Computed values

## ZnO (zinc monoxide), S substituting for O next to Cu substituting for Zn
HSE06 results
remark: Cu_Zn–S_O(+4) may not be converged; Cu_Zn–S_O can rearrange into a lower defect; shallow levels aren't counted
highest stable q: 4 e